First-principles data

Calculations on the reaction [C2H3O2]* + MoO2Br2 → Br* + [C2H3O2]MoO2Br at a full inhibitor layer of acetic acid (bound by AcOH + NH2* → C2H3O2* + NH3; 4.3 per nm²) on amorphous Si<sub>3</sub>N<sub>4</sub> surface with 4.3 NH<sub>2</sub> nm⁻² and 4.3 NH nm⁻² (1.16 nm² cell, gas at 10 Pa) with transition-state theory on HSE06-D3(BJ)//r²SCAN+rVV10 (remark: not checked against measurements; from a constrained structure, not a true saddle; its edge-sharing tetrahedra may be unusually reactive; one patch of a glass that a learned potential made; the slab has a lower form; with estimated vibrations) yield a lg(k/s⁻¹) for the reaction starting from the adsorbed state, 400 °C of -5.6.
With transition-state theory on ωB97M-V//r²SCAN+rVV10, we obtain for the reaction [C4H9S]* + HfCp(NMe2)3 → NMe2* + [C4H9S]Hf(C5H5)(NMe2)2 (HfCp(NMe2)3 = (cyclopentadienyl)tris(dimethylamido)hafnium) at a full inhibitor layer of butanethiol (bound by BuSH + OH* → C4H9S* + H2O; 3.3 per nm²), less one molecule per cell, on amorphous HfO<sub>2</sub> with 6.7×10¹⁴ OH/cm² (1.19 nm² cell, gas at 10 Pa) (remark: not checked against measurements; from a constrained structure, not a true saddle; one patch of a glass that a learned potential made; the constraint may raise the top; the products lie above the transition state; with estimated vibrations) a lg(k/s⁻¹) for the reaction starting from the adsorbed state, 250 °C of 0.5.
With transition-state theory on optB88-vdW//r²SCAN+rVV10, we obtain for the reaction O-H* + Mo(PhEt)2 → O-Mo(PhEt)(PhEt·H)* (Mo(PhEt)2 = bis(ethylbenzene)molybdenum) at a full inhibitor layer of aniline (bound by aniline + OH* → C6H6N* + H2O; 4.5 per nm²) on amorphous Al<sub>2</sub>O<sub>3</sub> with 7.2×10¹⁴ OH/cm² (1.11 nm² cell, gas at 10 Pa) (remark: not checked against measurements; a structure isn't fully relaxed; a surface atom is drawn up, over an unknown barrier; crowded by its periodic images; from a constrained structure, not a true saddle; one patch of a glass that a learned potential made; the slab has a lower form; with estimated vibrations) a lg(k/s⁻¹) for the reaction starting from the adsorbed state, 250 °C of -78.5.
With transition-state theory on rev-vdW-DF2//r²SCAN+rVV10, we obtain for the reaction O-H* + MoO2Br2 → O-MoOBr2(OH)* on methylated a-SiO<sub>2</sub> slab modeling SiOCH, bearing 2.8 Si-CH<sub>3</sub> groups and 1.4 OH groups per nm² (1.45 nm² cell, gas at 10 Pa) (remark: this method missed its lab check on sticking probabilities; one patch of a glass that a learned potential made; the slab may have a lower form; with estimated vibrations) a lg(k/s⁻¹) for the reaction starting from the adsorbed state, 250 °C of 3.5.